Simulation summary

pristine Mo(110), band of the up-and-down vibration of H bonded to three Mo (mixed with the in-plane vibration of H bonded to three Mo; one mode per cell) at the reacting site before the step SiH3* → SiH2* + H* (earlier: SiH4 dissociates at its bond to H), 1.1 nm² cell | r²SCAN+rVV10 (remark: such values missed their lab check in r2SCAN+rVV10) | vibrational frequency in the harmonic approximation: 1227 cm⁻¹ | harmonic vibrational frequency upon H-to-D isotopic substitution: 871 cm⁻¹
4H-silicon carbide (P6₃mc, #186), Si–Si complex (Si(C)–Si(C)), 4H polytype, charge +2, Cs symmetry, local vibrational mode: the highest of 3, in a phonon gap | PBEsol at r²SCAN's lattice (remark: its lab check passed, but had no case like this) | vibrational frequency in the harmonic approximation: 648 cm⁻¹
pristine Rh(111), band of the antisymmetric Rh-O stretch of O bonded to three Rh (4 modes per cell) at the reacting site after the step O2 → O* + O* (O2 dissociates at its O-O bond), 1.0 nm² cell | r²SCAN+rVV10 (remark: such values missed their lab check in r2SCAN+rVV10; the product may have lower forms) | ω_harm (intensity-weighted mean): 395 cm⁻¹
(101̄0) surface of AlN with one OH group bonded to each outermost aluminum and one hydrogen atom to each outermost nitrogen, band of the O-H stretch of weakly hydrogen-bonded OH bonded to Al (4 modes per cell) at the reacting site before the step O-H* + MoO2Cl2 → O-MoO2Cl* + HCl, 0.9 nm² cell | rev-vdW-DF2 | ω_harm (intensity-weighted mean): 3619 cm⁻¹
BN (F-43m), interstitial H next to interstitial H, charge 0, C3v symmetry, local vibrational mode: the 2nd highest of 3, mainly a stretch of B-H | RPBE at r²SCAN's lattice | vibrational frequency in the harmonic approximation: 3180 cm⁻¹
α-cristobalite SiO2(101) with 4.9 single silanols per nm², band of the antisymmetric La-O stretch of OH bonded to La (one mode per cell) at the reacting site before the step La-O-H* + Hf(NMe2)4 → La-O-Hf(NMe2)3* + HNMe2 (earlier: LaCp3 binds at O-H and loses Cp as CpH, then H2O replaces the grafted group's Cp with OH, releasing CpH (twice)), 1.6 nm² cell | r²SCAN+rVV10 (remark: such values missed their lab check in r2SCAN+rVV10; other bonds also changed, which the equation doesn't show; less sure, as it couples to atoms that were held) | vibrational frequency in the harmonic approximation: 483 cm⁻¹ | harmonic vibrational frequency upon H-to-D isotopic substitution: 471 cm⁻¹
amorphous Si₃N₄ with surface NH₂ (4.3 nm⁻²) and NH (4.3 nm⁻²), band of the symmetric C-H stretch of CH3 bonded to N (mixed with the C-H stretch of CH3 bonded to N; the lower in wavenumber of 2 such; 4 modes per cell) at the reacting site after the step N-H* + Hf(NMe2)4 → N-Hf(NMe2)3* + HNMe2, 1.2 nm² cell | r²SCAN+rVV10 (remark: such values missed their lab check in r2SCAN+rVV10; one small patch, and a learned potential made the glass; the product may have lower forms) | ω_harm (intensity-weighted mean): 2915 cm⁻¹ | fundamental frequency in the Morse oscillator model: 2786 cm⁻¹ | harmonic vibrational frequency upon H-to-D isotopic substitution: 2096 cm⁻¹
(101̄0) surface of GaN with one NH₂ group bonded to each outermost gallium and one hydrogen atom to each outermost nitrogen, band of the bend of NH bonded to three Ga (the lower in wavenumber of 2 such; one mode per cell) at the reacting site before the step N-H* + SiMe3(NMe2) → N-SiMe3* + HNMe2, 1.0 nm² cell | rev-vdW-DF2 | vibrational frequency in the harmonic approximation: 983 cm⁻¹
Ru(0001) covered by a quarter monolayer of hcp-hollow O in a (2×2) structure, band of the umbrella of CH3 bonded to N (mixed with the antisymmetric deformation of CH3 bonded to N; one mode per cell) at the reacting site after the step SiMe3(NMe2) → SiMe3* + NMe2*, 1.0 nm² cell | r²SCAN+rVV10 (remark: such values missed their lab check in r2SCAN+rVV10; the product may have lower forms) | vibrational frequency in the harmonic approximation: 1418 cm⁻¹ | harmonic vibrational frequency upon H-to-D isotopic substitution: 1024 cm⁻¹
otherwise H-passivated Si(001)-(2×1) surface, band of the umbrella of GeH3 bonded to Ge (one mode per cell) at the reacting site after the step Ge2H6(g) → Ge2H5* + H* (at the two atoms of one dimer (bare Si and bare Si)), 2.4 nm² cell | DFT (PBEsol) (remark: the product may have lower forms) | vibrational frequency in the harmonic approximation: 746 cm⁻¹
hydroxylated monoclinic HfO2(-111), with 2.3 terminal OH and 2.3 bridging OH per nm², band of the C-C stretch of CH3 bonded to C (2 modes per cell) at the reacting site after the step O-H* + GaEt3 → O-GaEt2* + C2H6, 1.3 nm² cell | rev-vdW-DF2 (remark: such values missed their lab check in r2SCAN+rVV10; the product may have lower forms) | ω_harm (intensity-weighted mean): 1000 cm⁻¹
OH-terminated α-Al₂O₃(0001) with 15.3 bridging OH nm⁻², band of the O-H stretch of hydrogen-bonded OH bonded to two Al and Ru (the higher in wavenumber of 2 such; one mode per cell) at the reacting site after the step O-H* + RuCp2 → O-Ru(C5H5)* + CpH, 1.4 nm² cell | DFT (PBEsol) (remark: such values missed their lab check in r2SCAN+rVV10; the product may have lower forms) | vibrational frequency in the harmonic approximation: 3442 cm⁻¹